Within PET-OMat-S (machine-learned potential), Cd₇MgS₄Se₄ (space group P3m1) is found to have a Hill shear modulus of 16.45 GPa, a VRH-averaged elastic modulus E of 44.34 GPa, an elastic constant C11 of 71.23 GPa, an elastic constant C12 of 40.23 GPa, an elastic constant C13 of 33.61 GPa and an elastic constant C33 of 79.65 GPa.
Within PET-OMat-S (machine-learned potential), TiGaInScO₆ (space group R3) is found to have a Hill shear modulus of 66.93 GPa, a VRH-averaged elastic modulus E of 176.3 GPa, an elastic constant C11 of 283.6 GPa, an elastic constant C12 of 153.6 GPa, an elastic constant C13 of 98.74 GPa and an elastic constant C33 of 209.7 GPa.